Simulation summary

In the lab, undoped CdSe (sphalerite, F-43m) shows a band gap of 1.7 eV (300 K, direct).
Task: estimate the HSE06 result for the Cu_Cd defect in sphalerite-type CdSe (1 in 16).
Answer: calculated widest gap near the Fermi level 0.809 eV and largest spin moment on one atom 0.348 μB

Task: estimate the PBE result for monoclinic SnInAu (C2/m, #12).
Answer: lattice constant a 13.81 Å, lattice constant b 3.713 Å, lattice constant c 6.493 Å, density 9.599 g/cm³, mean distance to the nearest neighbour 2.887 Å and β of the conventional cell 116.6 °

Q: What does HSE06@PBE give for rhombohedral ordered Ba0.5Sr0.5F2(11-20) (R-3m, #166) (8.6 Å film)?
A: The electron affinity is 0.79 eV.

Task: estimate the PBEsol result for the K_i^× defect in cubic Sn2K2O3 (28-atom cell).
Answer: largest shift of a host atom 0.493 Å